Simulation summary

When Cs2WCl6 (Fm-3m) is measured, the formation enthalpy is -1446 kJ/mol (298 K, combustion calorimetry). According to r²SCAN+U+rVV10, vacancy-ordered double perovskite Cs2WCl6 (Fm-3m) has a formation energy per atom of -1.74 eV/atom.

At the r²SCAN level, Mg5Pt6Zn (Cmmm) shows a D(EF) with spin-orbit interaction of 0.21 per eV per atom and a SOC-corrected cohesive energy of 4.24 eV/atom.